Simulation summary

2% biaxially compressed free-standing ML 2H-WSe₂ containing one C_Se defect | rev-vdW-DF2 (remark: not checked against measurements) | formation energy when neutral (from graphite and solid Se) 2.82 eV
C on B's site beside C on N's site in free-standing monolayer h-BN | r2SCAN+rVV10 (remark: not checked against measurements) | formation energy when neutral (from graphite, α-B and N2 gas) 4.95 eV
substrate-free 1L 2H-MoSe₂ with one N adatom | r2SCAN+rVV10 (remark: the same atoms are lower as another defect; not checked against measurements) | E^f[D^0] with N₂(g) as the reservoir 4.34 eV
Fe_i (intralayer) in free-standing monolayer 2H-MoS₂ | r2SCAN+rVV10 (remark: the same atoms are lower as another defect; not checked against measurements) | neutral defect formation energy referenced to bcc Fe 5.18 eV
Cu on W's site in free-standing monolayer 2H-WS2 | r2SCAN+rVV10 (remark: not checked against measurements) | neutral-state formation energy (reference phases: FCC Cu, BCC W) 5.71 eV
Mo substitutional at the Hf site of freestanding single-layer 1T-HfSe₂ | rev-vdW-DF2 (remark: depends on the cell's size; a lower bound, as the guest's own compounds aren't counted; not checked against measurements) | E^f(q = 0) at the Hf-rich limit, Mo chemical potential set by bulk bcc Mo 3.52 eV | E^f(q = 0) at the Se-rich limit, Mo chemical potential set by bulk bcc Mo -0.30 eV
Y_Te defect in a free-standing 2H-MoTe₂ monolayer | HSE (remark: not checked against measurements) | formation energy when neutral (from hcp Y and solid Te) 0.97 eV
Re substitutional at the Pt site of freestanding single-layer 1T-PtSe₂ | r2SCAN+rVV10 (remark: not checked against measurements) | formation energy when neutral (from hcp Re and fcc Pt) 1.35 eV